Simulation summary

We ran r²SCAN on platinum in place of an tantalum atom in amorphous Ta₂N (averaged over sites) (remark: not checked against measurements; a learned potential made the glass; some hops differ from the host atom's; only 1 site gave a value; sites were chosen for an easy hop of the host's atom) and found that its vacancy binding energy, Eb, with a neighbouring Ta vacancy (positive if attractive) is 0.28 eV and its ΔQ relative to Ta self-diffusion (ΔEm − Eb, vacancy mechanism, Eb > 0 for attraction) is -0.44 eV.
We ran PBEsol at r2SCAN's lattice on a pair made of nitrogen on a lattice site and a nitrogen interstitial defect (N_{Si}–Nᵢ) in diamond cubic silicon (charge 0, C2 symmetry, local vibrational mode: the highest of 4, shared by the defect's N and N) and found that its harmonic mode frequency ω (64-site supercell, Brillouin zone sampled at one point) is 780 cm^-1.
We ran LAK on r2SCAN geometries on an O atom (bonded to 1 Ga and 2 Zn; 1.63 Å from the defect) at interstitial H (charge -1; as a hydroxyl; nearest metals Zn at 2.3 Å, Zn at 2.3 Å, Zn at 2.5 Å, In at 2.6 Å and Ga at 2.7 Å) in amorphous 5:1:6 indium-gallium-zinc oxide (remark: such values missed their lab check; a learned potential made the glass; it may ionize in a larger cell; metals trap two of the electrons, and in HSE06 such forms are almost never as stable as charge +1; includes a lasting rearrangement of the glass) and found that its ¹⁷O C_Q is 2.60 MHz.
We ran HSE06-D3(BJ)//r2SCAN+rVV10 on H2 adsorbed on a full inhibitor layer of benzenethiol (bound by PhSH + OH* → C6H5S* + H2O; 2.7 per nm²) on amorphous Al2O3 with 7.2 OH per nm² (1.11 nm² cell) (remark: r2SCAN+rVV10 missed its lab check on layers' densities and losses; includes a surface proton's move; one patch of a glass that a learned potential made; the reference surface relaxed to a lower form; the slab has a lower form) and found that its molecular adsorption energy, E(surface + molecule) − E(surface) − E(molecule) is -0.04 eV.
We ran RPBE on r2SCAN geometries on iridium in place of an tungsten atom in amorphous WSi₂ (averaged over sites) (remark: not checked against measurements; a learned potential made the glass) and found that its substitutional defect formation energy (bulk Ir and bulk W reservoirs) is -0.65 eV.
When the reaction AlCl2* + F* → Al vacancy + AlFCl2(g) at a top Al atom (originally bonded to 5 F) on α-AlF₃(011̄2) at the pentacoordinated surface site (A = 1.92 nm² per surface cell) is calculated with RPBE//r2SCAN+rVV10 (remark: not checked against measurements; a state may be metastable), the desorption energy of the etching product is 1.74 eV.
When the Σ = 9 (114) symmetric tilt boundary about [11̄0] in bcc tungsten decorated with interstitial oxygen (0.21 nm² of GB area per O atom, stretched perpendicular to the GB plane at 0 K, in-plane lattice parameters fixed, bicrystal of 34 sites, 4.5 Å minimum width, GBs 13 Å apart, strain measured from the undoped bicrystal length, tension taken as positive) is calculated with RPBE, the normal stress σ at a strain of 14.25% is 24.8 GPa.
We ran r2SCAN ΔSCF on r2SCAN+rVV10 geometries on an O atom (bonded to C, and to Si of the surface) of intact adsorbed benzaldehyde on dried amorphous SiO₂ surface with strained, exposed Si and a free OH density of 1.4 nm⁻² (θ = 0.69 nm⁻²) (remark: its lab check passed, but had no case like this; one small patch, and a learned potential made the glass; the surface is metastable, as it has a lower form; at best metastable, as a reacted form is lower) and found that its O 1s XPS binding energy referred to the vacuum level of the surface before adsorption and calibrated to a single measured peak is 539.35 eV, its ΔBE(O 1s) vs. the substrate peak is 1.18 eV, its initial-state component of the O 1s binding energy shift with respect to the substrate line is 1.83 eV and its screening component of the substrate-referenced oxygen 1s binding-energy shift is -0.65 eV.
When the third transition state in the aqueous cleavage of the Si-O bond of Si(OH)3-OSiF3 (a cluster model of SiO2) by water (helped by H3PO4) (3 further explicit waters, etchant at 1 mol/L, associative path; at this point: Si-O breaks and H transfer) is calculated with B3LYP-D4/C-PCM, the Si-O bond distance (bond to the leaving group) is 2.247 angstrom and the imaginary-mode frequency νi (magnitude) is 165 cm^-1.
We ran r2SCAN+rVV10 on the reaction SiHMe3 → SiMe3* + H* (dissociative adsorption) on bare Mo(110) surface (lateral cell area of 1.12 nm²) (remark: this method missed its lab check on barriers; no saddle was found) and found that its E_act, measured from the start of the reaction coordinate is 0.00 eV.
When (cyclopentadienyl)tris(dimethylamido)hafnium adsorbed on a full inhibitor layer of iodoethane (bound by EtI → C2H5* + I*; 1.7 per nm²), less one molecule per cell, on amorphous HfO₂ surface with an OH density of 6.7 nm⁻² (1.19 nm² slab cell, gas phase at 10 Pa) is calculated with transition-state theory on ωB97M-V//r2SCAN+rVV10 (remark: not checked against measurements; one patch of a glass that a learned potential made; with estimated vibrations), the lg θeq for molecular adsorption at 250 °C, with no reactions considered is -1.5.
When the silicon impurity atom on the (0001) facet of ruthenium (space group P6₃/mmc) (unreconstructed vicinal (011̄9) surface with alternating A and B steps, mean terrace width 10.5 Å, Si substituting for an edge Ru atom of the close-packed B step (triangular microfacet), one Si per 8.1 Å of step length) is calculated with GGA-PBEsol, the vertical distance above the unrelaxed step edge is -0.17 angstrom, the lateral distance from the unrelaxed step edge (positive towards the lower terrace) is -0.18 angstrom and the closest Si-Ru contact is 2.46 angstrom.
We ran r²SCAN on an O vacancy in amorphous InGaZnO4 of low density (5.24 g/cm³) (mean over samples, Fermi level at the conduction band minimum, against ½O2) (remark: a learned potential made the glass; not checked against measurements) and found that its E_f + Em (lowest formation energy, long-range migration barrier), q = +2 is 3.78 eV.
When Ba-doped polar orthorhombic ZrO₂ (Pca2₁) with Ba on 3.12% of cation sites and charge-compensating vacancies on 1.56% of O sites ((111) film, biaxial strain ε = -2%, one quasi-random cation arrangement in a Zr₃₁BaO₆₃ cell) is calculated with r²SCAN (remark: not checked against measurements), the unit-cell edge length a is 5.260 angstrom, the b lattice parameter is 5.039 angstrom and the c lattice parameter is 5.089 angstrom.
When initially bare Cu(110), after adsorbing 22.3 F per nm² (0.72 nm² cell) is calculated with rev-vdW-DF2//r2SCAN+rVV10 (remark: a rebuilt layer, which a real surface needn't reach; r2SCAN+rVV10 missed its lab check on level shifts), the WF is 6.66 eV and the work function change upon surface modification is 1.93 eV.
We ran r²SCAN on SnO₂:Sb (P42/mnm, 6.25% of the Sn sublattice, [Sb] = 1.7×10²¹ cm⁻³) (neutral dopants in a periodic supercell, undoped r2SCAN lattice parameters, without SOC) (remark: the same calculation in HSE06 missed its lab check) and found that its Fermi energy referenced to the VBM is 3.145 eV, its blue shift of the absorption edge is 1.595 eV, its optical (conductivity) effective mass of electrons is 0.452 m_e and its bare free-carrier plasmon energy is 2.29 eV.
We ran r2SCAN+rVV10 on one In atom on free-standing monolayer 1T-TiS2 with two S vacancies, one in each face and as close as they can be (at the transition state for passing through) and found that its deformation energy, E_def, of the 2D sheet is 1.98 eV.
When nitrogen on the silicon site (N_{Si}) in beta-silicon nitride (space group P6₃/m) (charge -1, atom: N with 2 Si at 1.62 to 1.63 Å, 1.8 Å from the defect) is calculated with HSE06 ΔSCF on r2SCAN geometries (remark: such values missed their lab check), the nitrogen 1s core-electron binding energy minus its value at the same site in the defect-free lattice is -3.07 eV and the N 1s core-level shift with respect to the site-averaged pristine bulk value is -3.37 eV.
When the reaction OH* + Hacac → acac* + H2O (Hacac = acetylacetone (enol)) on amorphous Ta₂O₅ surface with an OH density of 4.7 nm⁻² (1.27 nm² slab cell, gas phase at 10 Pa) is calculated with transition-state theory on HSE06-D3(BJ)//r2SCAN+rVV10 (remark: r2SCAN+rVV10 missed its lab check on sticking probabilities; one patch of a glass that a learned potential made; the slab has a lower form), the Arrhenius activation energy of the reaction from the adsorbed state at 250 °C is 0.39 eV, the log10(k/s⁻¹) from the adsorbed state at 250 °C is 9.0, the log10 kr (reverse reaction, kr in s⁻¹) at 250 °C is 12.6 and the log10 of the reaction probability at 250 °C is 0.0.
When the reaction Ru(Cp)* → Ru* + (Cp)* on Al-terminated RuAl(100) is calculated with r2SCAN+rVV10//rev-vdW-DF2 (remark: the same calculation in rev-vdW-DF2 missed its lab check; no saddle, and the path may rise further; the top lies below the separated reactants or products), the barrier along the proposed path, relative to the adsorbed reactant is 1.60 eV.
We ran r²SCAN on a Ga atom (bonded to 4 O; 3.58 Å from the defect) at an O vacancy (charge 0; the missing O was bonded to 1 Ga and 2 Zn; nearest metals Ga at 1.6 Å, Zn at 1.7 Å, Zn at 1.8 Å, In at 3.0 Å and Ga at 3.4 Å) in amorphous 5:1:3 indium-gallium-zinc oxide (remark: such values missed their lab check; a learned potential made the glass) and found that its ⁷¹Ga NMR quadrupolar coupling parameter C_Q is 16.6 MHz and its asymmetry parameter of the nuclear quadrupole interaction is 0.24.
When the tetragonal (P42/nmc) phase of HfO₂ with cation-site Ta on 6.25% of cation sites and anion-site N on 3.12% of anion sites (zero stress, one Hf₃₀Ta₂O₆₂N₂ special quasirandom structure (SQS)) is calculated with r2SCAN+rVV10 (remark: not checked against measurements; the tetragonal cell is distorted, and is tetragonal only on average), the pseudocubic short-axis length is 5.048 angstrom, the second-longest pseudocubic lattice parameter is 5.069 angstrom and the length of the longest pseudocubic cell edge is 5.205 angstrom.
When a phosphorus substitutional on arsenic (P_{As}) in zinc blende gallium arsenide (space group F4̄3m) (at the chemical-potential limit giving the lowest formation energy, Δμ(P) = -0.14 eV, Δμ(As) = 0 eV (elemental references)) is calculated with r2SCAN with HSE06 band edges (remark: not checked against measurements), the formation energy in the 0 charge state with the Fermi level at the valence band maximum is 0.05 eV and the formation energy with the Fermi level at midgap is 0.05 eV.
We ran r2SCAN+rVV10//rev-vdW-DF2 on CH₃C(CH)CH₂ on the Al/Ni-terminated (110) surface of NiAl (remark: the same calculation in rev-vdW-DF2 missed its lab check) and found that its formation energy (reference species: CH₄(g), H₂(g)) is 4.05 eV.
When a Ga atom (neighbours O at 1.78, 1.86, 1.87 and 1.89 Å; nearest metal Ga at 3.14 Å; 6.7 Å from the defect) at an O vacancy holding one H (charge 0; as H on metal; the missing O was bonded to 3 Ga; nearest metals Ga at 1.7 Å, Ga at 1.8 Å, Ga at 2.4 Å, Ga at 3.0 Å and Ga at 3.2 Å) in amorphous-phase Ga₂O₃ is calculated with LAK on r2SCAN geometries (remark: a learned potential made the glass; this form is never the stable one in HSE06), the site-projected s spin magnetisation (PAW sphere) is 0.002 electrons, the p-orbital spin population in the atom's PAW sphere is 0.003 electrons and the d component of the site-projected spin magnetisation (PAW sphere) is 0.002 electrons.
When Cl atom loss from gas-phase CrOCl⁻ to give CrO⁻ is calculated with ωB97M-V//ωB97X-D3(BJ) (remark: not checked against measurements; a ground state's spin is unsure), the dissociation energy (T = 0 K) is 5.13 eV.
When one NO molecule in H-free a-SiO_xC_y with 9 at.% C (cell composition Si₄₂C₁₀O₆₄) (single-cell bottleneck in a ring containing 9 silicon and 9 oxygen atoms, center-to-nearest-atom distance 2.42 Å in the pristine glass, closest approach 2.52 Å between N and O) is calculated with rev-vdW-DF2 on r2SCAN+rVV10 geometries (remark: not checked against measurements; the glass is a bond-switching model; the search can miss sites where the gas takes an electron or reacts), the activation energy for permeation, from the gas phase to the top of the easiest path through the glass is 0.24 eV and the migration barrier from the lowest-energy site to the highest saddle point on the most favorable path through the glass is 0.54 eV.
We ran r²SCAN on monoclinic (P21/c) HfO2 with Al on 12.5% of the cation sites and compensating vacancies on 3.12% of the O sites (stress-free, one quasi-random Hf28Al4O62 cell) (remark: not checked against measurements) and found that its ⟨ε∞⟩ is 4.40.
We ran ωB97M-V/SMD//B3LYP-D4 on the third intermediate in the aqueous cleavage of the Hf-O bond of Hf(OH)3-OHf(OH)3 (a cluster model of HfO2) by H2O2 (keeping its O-O bond) (3 further explicit waters, etchant at 1 mol/L, a path on which the metal first binds the new group; at this point: with the bond whole and a new group other than water on the metal) and found that its Wiberg bond order (WBO) of the hafnium–oxygen bond to the leaving group is 0.46, its intrinsic atomic orbital partial charge on the central hafnium atom is 1.69 e and its intrinsic atomic orbital (IAO) charge of the departing oxygen is -0.82 e.
When gaseous MoH2Cl (name: chlorodihydridomolybdenum) is calculated with ωB97X-D3(BJ), the Mo–H distance (center to ligand) is 1.692 angstrom, the Mo-Cl internuclear distance is 2.246 angstrom, the smallest Cl–Mo–H bond angle is 111 °, the widest Cl–Mo–H angle is 112 ° and the angle H-Mo-H is 107 °.
We ran r2SCAN on r2SCAN+rVV10 geometries on an m-ZrO₂ (111) slab in vacuum (P21/c, 2 cation layers) (equilibrium in-plane lattice, per-area values based on the as-cut area, adsorbate-free) (remark: not checked against measurements; the film left that phase as it relaxed, and what it became depends on the search) and found that its slab energy in excess of the bulk crystal divided by the total area of both surfaces is 0.901 J m⁻², its energy above the bulk monoclinic (P21/c) polymorph is 695.1 meV per cation and its absolute vacuum-level difference between the two surfaces is 0.00 eV.
When the gas-phase dissociative ionization e⁻ + Ru(acac)2(CO)2 → Ru(acac)(CO)2 + acac⁺ (rearranged) + 2 e⁻ (acac: acetylacetonato) is calculated with PBE0-D3(BJ)//ωB97X-D3(BJ) (remark: not checked against measurements), the 0 K thermochemical threshold energy is 11.42 eV.